Task: estimate the GGA-PBE result for Al2CS [R3m] (-1.2% biaxial strain parallel to (0001)).
Answer: static dielectric constant 11.1

Task: estimate the GGA-PBE result for HfPtSi [F-43m] (+1% biaxial strain in the (110) plane) (remark: without LO-TO splitting).
Answer: maximum zone-center phonon frequency (no LO-TO splitting) 256 cm^-1